First-principles data

Formula	Space group	Case	Method	Remark	Result
Mg₂BiTe₂	P6₃/mmc	-	PBE+D3(BJ)	-	volume per atom 28.3 A^3/atom
CaNi₂Nb₂O₇	I4/mmm	-	PBE+U	-	cell length a 3.981 Å; unit-cell edge length c 19.07 Å
Pb3Si	R3m	-	revTPSS	doubtful: it includes the strain energy of another functional's geometry	formation energy per atom 0.52 eV per atom
WMoSe₄	-	isolated sheet	optB88-vdW	-	calculated smallest valence-to-conduction band gap at the same k-point 1.599 eV
Li₃Au₃PAs	P3m1	-	GGA-PBEsol	-	volume per atom 16.4 A^3/atom
CsRbSnF₆	P3m1	-1% (10-10) biaxial strain	DFT-LDA	-	volume per atom 15.7 A^3/atom
MgCd₄ZnTe₆	Cm	-0.5% (001) biaxial strain	r²SCAN	-	volume per atom 33.7 A^3/atom
Ta₃NbC₂N₂	P3m1	uniaxially strained by +2% along [0001]	DFT-LDA	-	average DOS within approximately ±0.2 eV of the Fermi level 0.591 states/eV per atom
ScPb₂TaO₆	Amm2	-	GGA-PBEsol	-	directionally averaged hole effective mass (harmonic mean) 0.568 m0
TiSiO4	F-43m	-	PBE0	-	calculated smallest valence-to-conduction band gap at the same k-point 6.667 eV
Hf₂ZrTiO₈	P-42m	-0.5% (001) biaxial strain	HSE	-	calculated bandgap energy 5.19 eV
GeSi₂	I-4m2	+1% (001) biaxial strain	MACE-MPA-0 (machine-learned potential)	-	strain energy per atom 1.576 meV/atom; mean in-plane normal stress in the tension-positive convention 1.183 GPa
Ti₂ZnSn	Pmmm	-	GGA-PBE	without LO-TO splitting	highest phonon wavenumber at q = 0 (without LO–TO splitting) 255 cm-1
K₃CO₃F	R-3c	+2% (10-10) biaxial strain	GGA-PBE	-	strain energy per atom 1.645 meV/atom; mean in-plane normal stress in the tension-positive convention 0.818 GPa
W2SeTe3	P3m1	P3m1 order with 7% unlike pairs	HSE06@PBE	-	calculated bandgap energy 1.13 eV
Sn2InTaO6	P4/mmm	-	SevenNet-l3i5 (machine-learned potential)	-	volume per atom 14.1 A^3/atom